r²SCAN on HSE06 geometries gives the (Cr_i + C_Si) complex in Si (charge 0, spin 2, about Cs symmetry, nucleus: Si with 1 C at 1.91 Å and 3 Si at 2.37 to 2.42 Å, 3.8 Å from the atom with the most spin) (remark: the isotropic part lacks core polarization) a ²⁹Si isotropic hyperfine coupling constant of -9.98 MHz and an anisotropic HF interaction constant b for ²⁹Si (defined by A∥ = a + 2b) of -0.74 MHz.